Simulation summary

Q: What does PBEsol on HSE06 geometries give for the mean line of the regular O atoms inside the amorphous Si4O5N2 in a stack of Si4O5N2/Si(001) stack (remark: one small model of the interface)?
A: The standard deviation over atoms of the initial-state O 1s shift is 0.14 eV.

Q: What does harmonic transition-state theory on RPBE//rev-vdW-DF2 give for CHC(CH)NCH(ads) → CHCCH(ads) + HCN(ads) on CoSi2(111) with Si termination?
A: The log10 of the forward rate constant in s⁻¹ (200 °C) is 2.3, the log10 of the forward rate constant in s⁻¹ (300 °C) is 4.2, the log10 of the forward rate constant in s⁻¹ (400 °C) is 5.6 and the log10 of the backward rate constant in s⁻¹ (300 °C, per site at unit coverages) is 4.6.